Computed values

Cd3SSeTe (space group #156), neutral cadmium self-interstitial, under -1.5% of biaxial strain in the (0001) plane (on the ordered crystal's own axes), 24-atom cell, from the pure elements by PET-OMat-S+D3(BJ) (machine-learned potential) => defect formation energy 1.72 eV
ZrNbCN (space group #160), neutral carbon vacancy, 28-atom cell, from the pure elements by DFT-r2SCAN => defect formation energy 1.81 eV